Calculated properties

According to MACE-MPA-0 (machine-learned potential), trigonal Al₃Ti₃C₄ (P3m1) has a formation energy of -0.29 eV/atom.
According to PBEsol, rhombohedral Pb₃P₂O₈ has a formation energy of -1.96 eV/atom. Experiment gives Pb3P2O8 (C2/c) a formation enthalpy of -620.3 kcal/mol (single crystal, 298 K).
At the r2SCAN level, CaFe4Sb12 (Im-3) (remark: doubtful: it includes the strain energy of another functional's geometry) shows a formation energy of -0.07 eV/atom.
According to revPBE+D3(BJ), rhombohedral In₃Ga₂P₂As₃ (R3m) (remark: doubtful: it includes the strain energy of another functional's geometry) has a formation energy of -0.14 eV/atom.
At the SevenNet-l3i5 (machine-learned potential) level, tetragonal Mg₄SnGe (P4/mmm) shows a formation energy of -0.22 eV/atom.
At the LAK level, rhombohedral Sr₂Hg₄CdTl (R3̄m) (remark: doubtful: it includes the strain energy of another functional's geometry) shows a formation energy of -0.14 eV/atom.
At the PBE+U level, monoclinic KCoAs₃O₉ (Cc) shows a formation energy of -1.71 eV/atom.
At the PBE level, hexagonal MoReTe₄ (P6̄m2) (remark: doubtful: it includes the strain energy of another functional's geometry) shows a formation energy of -0.01 eV/atom.
According to PBEsol, tetragonal molybdenum monoarsenide (MoAs) (I4₁md) has a formation energy of -0.24 eV/atom.
At the PBEsol level, rhombohedral LiAgTa₂O₆ (R3) (remark: doubtful: it includes the strain energy of another functional's geometry) shows a formation energy of -2.45 eV/atom.
At the r2SCAN level, cubic AgTe (F4̄3m) (remark: doubtful: it includes the strain energy of another functional's geometry) shows a formation energy of 0.07 eV/atom.
At the PBE+rVV10L level, monoclinic As₄N₃F₃ (C2/m) (remark: doubtful: it includes the strain energy of another functional's geometry) shows a formation energy of -0.38 eV/atom.
According to PBEsol, rhombohedral PbZnSeTe (R3m) has a formation energy of -0.32 eV/atom.
According to LDA, rhombohedral SrAl₂TiO₆ (R32) (remark: doubtful: it includes the strain energy of another functional's geometry) has a formation energy of -3.43 eV/atom.
According to AM05, trigonal Sn₂Ge₃Si₇ (P3m1) (remark: doubtful: it includes the strain energy of another functional's geometry) has a formation energy of 0.10 eV/atom.
According to PBEsol, trigonal PtCu₅ (P3̄m1) has a formation energy of -0.03 eV/atom.
At the PBEsol level, trigonal MgCd₂ZnO₄ (P3m1) shows a formation energy of -1.51 eV/atom.
According to PBEsol, monoclinic RuPt₅GeSi₅ (Pm) (remark: doubtful: it includes the strain energy of another functional's geometry) has a formation energy of -0.61 eV/atom.
At the PW91 level, InAlAs2 (P-6m2) shows a formation energy of -0.08 eV/atom.
According to PBE, Sn2GeTe3 (P-3m1) has a formation energy of -0.21 eV/atom.
At the PBEsol level, trigonal Cu₂CdSnO₄ (P3̄m1) shows a formation energy of -0.82 eV/atom.
At the RPBE level, trigonal Rb₅Ag₃ (P3m1) shows a formation energy of 0.08 eV/atom.
According to PBE, hexagonal Ni₂Mo (P6₃/mmc) has a formation energy of 0.00 eV/atom.
At the PW91 level, orthorhombic Ti₂SiGe (Pmma) shows a formation energy of -0.40 eV/atom.
According to PET-OMat-S (machine-learned potential), cubic In₄Sb₃N (P4̄3m) has a formation energy of 0.09 eV/atom.
At the PBEsol level, orthorhombic indium(III) phosphate (InPO₄) (Cmmm) shows a formation energy of -1.68 eV/atom.
At the PBEsol level, tetragonal TiMoCu₂ (P4mm) shows a formation energy of 0.09 eV/atom.
At the PBE level, tetragonal Hg₅S₄Te (I4̄m2) shows a formation energy of -0.11 eV/atom.
At the PBEsol level, Pb2ZrRuO6 (P4/mmm) shows a formation energy of -1.76 eV/atom.
At the r2SCAN level, AlCu (P-6m2) shows a formation energy of -0.14 eV/atom. As measured, AlCu (η2, C2/m) has a formation enthalpy of -39.9 kJ/mol.
According to PBEsol, tetragonal Ba₈P₄OH₂ (I4/mmm) has a formation energy of -1.13 eV/atom.
At the LDA level, tetragonal Sr₂NbTiO₆ (P4/mmm) shows a formation energy of -3.42 eV/atom.